Task: estimate the SevenNet-0 (machine-learned potential) result for CoNi₇ (Fm3̄m, cubic).
Answer: minimum optical phonon frequency ω_min at the Γ point (imaginary modes negative) 140.2 cm^-1

Task: estimate the DFT (PBEsol) result for Al₃B₂Sb₅ (I4̄m2, tetragonal) (-4.5% biaxial strain in the (001) plane) (remark: doubtful: two programs disagree under PBEsol).
Answer: ΔE vs. the undeformed cell 37.86 meV/atom

Task: estimate the MACE-MPA-0 (machine-learned potential) result for Cu3TaS3Te (R3m).
Answer: elastic constant C44 25.43 GPa, Hill-averaged Poisson ratio 0.220, longitudinal sound velocity v_l (polycrystalline) 3.377 km s⁻¹, polycrystalline shear wave velocity 2.022 km s⁻¹ and Debye temperature Θ_D from the average sound velocity 234.7 K

Task: estimate the DFT (PBEsol) result for RuCo4Ni (P3m1).
Answer: V/N 11.0 A^3/atom

In experiments on unstrained Mg3N2 (anti-bixbyite, Ia-3), the band gap is 2.8 eV.
Task: estimate the hybrid DFT (HSE06) result for anti-La2O3-type magnesium nitride (+3% biaxial strain in the (11-20) plane).
Answer: calculated minimum vertical band gap 2.547 eV, direction-averaged hole mass m_h (harmonic mean) 0.442 mₑ, ΔE vs. the undeformed cell 13.06 meV/atom and average in-plane normal stress (+ tensile, − compressive) 5.927 GPa

In the lab, B6P (R-3m) shows a formation enthalpy of -129.7 kJ/mol (298 K, from white phosphorus; uncertainty up to 25 kcal/mol; assumed Debye temperature used, vapour equilibrium).
Q: What does PET-OMAD-S (machine-learned potential) give for boron subphosphide (B₆P) (R3̄m, rhombohedral)?
A: The formation enthalpy is -0.28 eV/atom.

Task: estimate the rSCAN result for Au₇Ag₂ (P3̄1m, trigonal).
Answer: near-Fermi-level density of states (DOS, window half-width ≈ 0.2 eV) 0.241 states/eV per atom

Task: estimate the DFT (PBEsol) result for HfTiFe₃P₂ (R3m, rhombohedral).
Answer: direction-averaged hole mass m_h (harmonic mean) 0.536 mₑ and median optical transition energy 2.328 eV